Calculated properties

We ran r²SCAN on TaV4S8 (space group Cm) and found that its formation energy from the elements is -1.18 eV per atom.

We ran r2SCAN+rVV10 on ordered Mg0.5Cd0.5GeAs0.5P1.5 (space group No. 1) and found that its formation energy from the elements is -0.26 eV per atom.

We ran r²SCAN on Sc4Pt7Si2 (space group Pbam) and found that its formation energy from the elements is -1.26 eV per atom.

When MgZnSnIrSbO8 (space group P21) is calculated with r²SCAN, the formation energy from the elements is -1.67 eV per atom.

We ran r²SCAN on O11SrTa4 (space group No. 182) (spin polarisation off) and found that its formation energy from the elements is -3.22 eV per atom.

When LiO4Rh2 (space group No. 10) is calculated with r2SCANh, the formation energy from the elements is -1.17 eV per atom.

We ran r2SCAN+rVV10 on MoS35TaW17 (space group No. 8) and found that its formation energy from the elements is -0.84 eV per atom.

When Bi2HfNaTa4Ti2 (space group No. 123) is calculated with r²SCAN, the formation energy from the elements is -0.12 eV per atom.